First-principles data

At the DFT-r2SCAN level, Co2FeP6 (space group P21/c) shows a crystallographic density D_x of 5.18 g/cm^3, a decomposition energy ΔE_d (compound minus competing phases) of 9 meV per atom and an atomization energy per atom of 4.32 eV/atom.

At the r2SCAN+U level, VWCl5 (space group Cm) shows a crystallographic density D_x of 4.00 g/cm^3 and a decomposition energy ΔE_d (compound minus competing phases) of 85 meV per atom.

According to DFT-r2SCAN, IrPtF8 (space group P2) has a crystallographic density D_x of 6.91 g/cm^3, a decomposition energy ΔE_d (compound minus competing phases) of 20 meV per atom and an atomization energy per atom of 3.47 eV/atom.

According to r2SCAN+rVV10, HfK4S4 (space group P-421c) has a crystallographic density D_x of 2.83 g/cm^3 and an atomization energy per atom of 4.12 eV/atom.

At the DFT-r2SCAN level, LaCuSi (space group P63/mmc) shows a crystallographic density D_x of 5.93 g/cm^3, a decomposition energy ΔE_d (compound minus competing phases) of -41 meV per atom, an atomization energy per atom of 4.83 eV/atom and a DOS(E_F) of 0.29 per eV per atom.

According to DFT-r2SCAN, CaAlSiN3 (space group Pc) has a crystallographic density D_x of 3.24 g/cm^3, a decomposition energy ΔE_d (compound minus competing phases) of 57 meV per atom and an atomization energy per atom of 5.59 eV/atom. When CaAlSiN3 (Cmc21) is measured, the density is 3.26 g/cm³ (Eu2+-activated phosphor).

At the DFT-r2SCAN level, Al5Fe2Mg (space group Pnnm) shows a crystallographic density D_x of 3.51 g/cm^3, a decomposition energy ΔE_d (compound minus competing phases) of 78 meV per atom, an atomization energy per atom of 3.75 eV/atom and a DOS(E_F) of 0.09 per eV per atom.

At the r2SCAN+rVV10 level, ordered TlAgTe0.5S0.5 (space group Pmn21) shows a crystallographic density D_x of 8.73 g/cm^3, a decomposition energy ΔE_d (compound minus competing phases) of 20 meV per atom and an atomization energy per atom of 3.01 eV/atom.

According to DFT-PBE, GaNi2Tb (space group Pmma) has a crystallographic density D_x of 8.72 g/cm^3, a decomposition energy ΔE_d (compound minus competing phases) of 5 meV per atom and a DOS(E_F) of 0.49 per eV per atom.

According to DFT-r2SCAN, FeNpSi (space group Pnma) has a crystallographic density D_x of 10.52 g/cm^3, a decomposition energy ΔE_d (compound minus competing phases) of -27 meV per atom, an atomization energy per atom of 5.00 eV/atom and a DOS(E_F) of 0.54 per eV per atom.

According to DFT-r2SCAN, V3Co2Ru4Be3 (space group P3m1) has a crystallographic density D_x of 8.46 g/cm^3, an atomization energy per atom of 5.37 eV/atom and a DOS(E_F) of 0.42 per eV per atom.

According to r2SCAN+rVV10, CuLa2RbS6 (space group C2/c) has a crystallographic density D_x of 4.09 g/cm^3, a decomposition energy ΔE_d (compound minus competing phases) of 8 meV per atom and an atomization energy per atom of 4.79 eV/atom.